Within SG4, a Sb-for-Sc substitution (15-fold site) in Sc5Si3 in P63/mcm, No. 193 (on 1 of 20 sublattice sites) (remark: doubtful: it includes the strain energy of another functional's geometry) is found to have a ΔE_sub of 1.3 eV.
Within DFT (r2SCAN), a Mn-for-Ni substitution (site 1 of 2) in cesium nickel trifluoride in R3m, No. 160 (on 1 of 6 sublattice sites) is found to have an a-axis length of 6.142 Å, a c-axis lattice parameter of 22.46 Å, a mean dopant-site bond length (CN = 6) of 2.104 Å and a volume change per atom of 1.292 %.
Within DFT (r2SCAN), LaO6Sc3 in R3, No. 146 is found to have an atomic volume of 13 Å³ per atom.
Within PBEsol+DMFT, PtRh2 in I4/mmm, No. 139 is found to have a largest local d moment surviving at long times in the paramagnet of 0.173 μB, a maximum equal-time d-shell moment of 1.315 μB and a quasiparticle mass enhancement of 1.198.
Within DFT (PBEsol), a neutral Ba-on-La antisite in BaLa2Se3 in P-3m1, No. 164 (relative to the pure elements, supercell of 24 atoms) is found to have a defect formation enthalpy ΔHf of 0.2 eV.
The (010) surface of MgCdHgS3 in Imm2 (4.1 Å film) was studied in r2SCAN+rVV10+SOC, where its electron affinity χ equals 3.9 eV.
A Pd-for-Pt substitution (next to 8 Pt and 4 Y) in CrPt6Y in P4/mmm, No. 123 (on 1 of 24 sublattice sites) was studied in hybrid DFT (HSE06) (remark: doubtful: the cells may be in different spin or electronic states, so their differences needn't come from the stated change), where its ΔE_sub equals -0.6 eV.
A Te-for-Se substitution (site 2 of 6) in HfSe6TaZr in P3m1, No. 156 (on 1 of 24 sublattice sites) was studied in DFT (r2SCAN) (remark: doubtful: it includes the strain energy of another functional's geometry), where its ΔE_sub equals 1.0 eV.
The (110) surface of MgSc4Ag5 in P4/mmm (9.4 Å film) was studied in DFT (r2SCAN), where its surface energy equals 1.1 J/m².
Within vdW-DF2, Ir3La2NiP4 in P-4m2, No. 115 is found to have a DOS within ~0.4 eV of EF of 0.558 states/eV per atom.
Zr3Co2Sn3 in P-62m was studied in DFT (r2SCAN), where its atomic volume equals 19 Å³ per atom.
Within DFT (PBEsol), a Bi-for-Sn substitution in GeSnTe3 in Ima2, No. 46 (on 1 of 6 sublattice sites) is found to have an a-axis length of 4.176 Å, a b lattice parameter of 12.58 Å, a c-axis lattice parameter of 11.84 Å, a mean dopant-site bond length (CN = 6) of 3.122 Å and a volume change per atom of 0.268 %.